Calculated properties

| Compound | Case | Method | Remark | Adsorption energy, defined as E(adsorbate/surface) − E(surface) − E(free adsorbate) [eV] |
|---|---|---|---|---|
| benzaldehyde adsorbed on Mo(110), with half a layer of O in threefold hollows (2×1) | associative (non-dissociative) adsorption at 0.89 nm⁻² | vdW-DF2 | not checked against measurements | -0.87 |